Computed values

SnGeSiO6 in P2 by rigid-ion Morse (force field) => lowest zone-center optical phonon frequency (negative if imaginary) -38.87 cm^-1
HfZr3O8 in P-42m by PBE => energy per atom referenced to the Amm2 atomic arrangement 0.078 meV per atom
MgCdCl4, two-dimensional (2D) nanosheet by HSE06@PBE => E_vac − E_CBM 3.5 eV
tetragonal BiMnO3 (bismuth manganite) in P4mm by rev-vdW-DF2 => spin polarization ratio near the Fermi energy 24.18 %, largest atomic spin magnetic moment 3.480 μ_B, structural energy difference relative to the R3m form 19.76 meV per atom [experiment: BiMnO3 (monoclinic perovskite, C2): ordered moment = 3.2 μB (for Mn, 20 K, neutron powder diffraction)]
tetragonal TaGaCa2O6 in I4/m by PBEsol => theoretical direct band gap 4.329 eV
trigonal Mg3SSeTe in P3m1 by LDA => theoretical direct band gap 1.468 eV
hexagonal Sr2KAsBr2 in P-6m2, on the lattice of KSr2AsI2 by GW (G₀W₀@LDA) => theoretical electronic band gap 0.8 eV
B6P5As in Cm by PET-OMAD-S (machine-learned potential) => formation energy from the elements -0.4 eV/atom